Relaxed structures from a DFT study of the reaction SiH3Cl* → SiH2Cl* + H* on Co/Si-terminated CoSi(100) precovered with 3.4 CH2CHCH2 per nm²

They can include metastable forms and reference structures, such as a clean host or a free molecule. Learned potentials proposed many of the starting structures, and made any amorphous part.

A slab (C12Co48H20Si48), relaxed in rev-vdW-DF2 with the first 48 atoms held:
128
Lattice="12.4992 0 0 -3.1248 9.3744 0 0 0 25" pbc="T T F"
Co 0 2.219 6
Co 6.25 2.219 6
Co 3.125 5.344 6
Co 9.374 5.344 6
Co 0 8.469 6
Co 6.25 8.469 6
Si 0.983 0 6.055
Si 7.232 0 6.055
Si 4.107 3.125 6.055
Si 10.357 3.125 6.055
Si 0.983 6.25 6.055
Si 7.232 6.25 6.055
Si 4.687 0.58 6.874
Si 10.937 0.58 6.874
Co 2.468 1.562 6.929
Co 8.718 1.562 6.929
Si 1.562 3.704 6.874
Si 7.812 3.704 6.874
Co -0.657 4.687 6.929
Co 5.593 4.687 6.929
Si -1.562 6.829 6.874
Si 4.687 6.829 6.874
Co 2.468 7.812 6.929
Co 8.718 7.812 6.929
Co 4.687 2.468 8.21
Co 10.937 2.468 8.21
Co 1.562 5.593 8.21
Co 7.812 5.593 8.21
Co -1.562 8.718 8.21
Co 4.687 8.718 8.21
Si 0.58 1.562 8.264
Si 6.829 1.562 8.264
Si 3.704 4.687 8.264
Si 9.954 4.687 8.264
Si 0.58 7.812 8.264
Si 6.829 7.812 8.264
Co 5.344 0 9.139
Co 11.594 0 9.139
Si 3.125 0.983 9.084
Si 9.374 0.983 9.084
Co 2.219 3.125 9.139
Co 8.469 3.125 9.139
Si 0 4.107 9.084
Si 6.25 4.107 9.084
Co -0.906 6.25 9.139
Co 5.344 6.25 9.139
Si 3.125 7.232 9.084
Si 9.374 7.232 9.084
Co 0.022 2.225 10.421
Co 6.259 2.228 10.414
Co 3.151 5.347 10.412
Co 9.393 5.369 10.418
Co 0.009 8.478 10.423
Co 6.274 8.473 10.414
Si 4.105 3.121 10.499
Si 10.359 3.118 10.485
Si 0.986 6.254 10.468
Si 7.237 6.27 10.493
Si -2.145 9.37 10.508
Si 4.109 9.362 10.486
Si 4.687 0.571 11.279
Si 10.946 0.557 11.336
Co 8.722 1.519 11.314
Si 1.602 3.675 11.308
Si 7.827 3.704 11.271
Co -0.652 4.678 11.316
Co 5.604 4.681 11.335
Si 4.711 6.789 11.344
Co 2.483 7.769 11.309
Co 2.472 1.529 11.391
Si -1.548 6.79 11.361
Co 8.71 7.808 11.378
Co 1.619 5.595 12.54
Co 4.704 2.467 12.595
Co 10.96 2.462 12.574
Co 7.874 5.616 12.581
Co -1.554 8.655 12.599
Co 4.722 8.673 12.561
Si 6.858 1.549 12.846
Si 3.716 4.675 12.821
Si 9.997 4.691 12.847
Si 0.587 7.769 12.842
Si 0.608 1.509 12.854
Si 6.83 7.783 12.889
Co 8.473 3.1 13.319
Co 2.25 9.323 13.295
Si 0.118 3.983 13.395
Si 6.38 4.002 13.425
Co 2.232 3.058 13.539
Co 8.491 9.312 13.52
Si 3.244 0.814 13.597
Si 9.392 0.94 13.554
Co -0.782 6.046 13.557
Co 5.41 6.058 13.579
Si 3.16 7.206 13.568
Si 9.415 7.198 13.659
C 3.055 2.53 15.443
C 11.976 0.609 15.456
C 9.439 0.751 15.471
C 3.077 1.035 15.51
H -0.487 1.697 15.528
H 4.04 3.002 15.474
C -1.676 5.851 15.472
C 4.407 5.994 15.488
C -0.447 6.529 15.529
C 9.513 6.587 15.493
C 3.263 6.965 15.477
C 7.604 9.356 15.497
C 1.919 3.336 15.597
C 5.74 6.396 15.6
H 10.804 4.787 15.729
H 4.157 4.949 15.675
H 8.668 5.918 15.706
H -0.433 7.61 15.691
H 0.351 0.078 15.831
H 8.576 0.187 15.85
H 2.046 4.395 15.827
H 5.934 7.445 15.814
H 7.569 8.314 15.814
H 2.152 0.611 15.919
H 6.498 5.692 15.948
H 0.437 5.995 15.876
H 2.348 6.574 15.936
H 9.508 1.716 15.996
H 0.998 2.895 15.983
H 3.527 7.922 15.957
H 3.944 0.637 16.061
H 9.516 7.406 16.23
